First-principles data

formula; space group; case; theory; remark; result; experimental value
trigonal Ru3Co6Ag5; P3m1; -; DFT-PBEsol; -; mean atomic volume 13.3 Å³/atom; -
orthorhombic In3AlAs4; Pmm2; -; DFT-PBE; -; mean atomic volume 27.8 Å³/atom; -
L11 CuPt; -; cell parameters taken from NiPt; MS2; -; mean carrier speed at the Fermi energy 7.639 10⁵ m/s; -
Ni4MgGe; P-6m2; -; DFT-r2SCAN; -; electronic density of states near the Fermi level (within about 0.2 eV) 0.611 states/eV per atom; -
orthorhombic Mg2Zn3O5; Imm2; biaxially strained by -0.75% in the (001) plane; r2SCAN+D3(BJ); doubtful; orientationally averaged effective hole mass (harmonic average) 0.899 mₑ; -
Heusler Ni2MnGe; Fm-3m; -; DFT-PBE; -; total magnetic moment per atom 0.98 μ_B/atom; -
Sr6Cr5PtO18; P3m1; -; PBE+U; -; formation energy from the elements -2.47 eV/atom; -
orthorhombic AuBiBr4; Cmmm; -; HSE06@PBE; -; calculated energy gap 1.37 eV; -
AuGaSe2; P3m1; -; DFT-PBE; doubtful; mean carrier speed at the Fermi energy 3.227 10⁵ m/s; -
rhombohedral Ge2SSe; R-3m; -; PET-OMat-S (machine-learned potential); -; "isotropic shear modulus μ (Hill approximation) 33.92 GPa; Young's modulus (Voigt–Reuss–Hill average) 85.05 GPa; elastic stiffness coefficient c11 102.1 GPa; elastic stiffness coefficient c12 28.89 GPa; elastic stiffness coefficient c13 43.29 GPa; elastic stiffness coefficient c33 82.95 GPa"; -
Bi2Sr2CaCu2O8; I4/mmm; at 4.5 GPa; PBE+D3(BJ); -; "unit-cell parameter a 3.687 Å; c-axis length 30.19 Å; mass density 7.188 g cm⁻³; average nearest-neighbor distance 2.139 Å; smallest first-neighbour distance of bismuth 2.056 Å; longest Bi bond length in the first coordination shell 2.056 Å"; "Bi2Sr2CaCu2O8 (2212, I4/mmm) at ambient pressure: density 6.4 g/cm³; Bi2Sr2CaCu2O8 (I4/mmm) at ambient pressure: a = 3.8, c = 30.8 Å"
cadmium(II) iodide; -; free-standing 2D crystal; PBEsol+D3; -; "orientationally averaged effective hole mass (harmonic average) 0.619 mₑ; average two-dimensional elastic modulus E2D 29.00 N/m"; -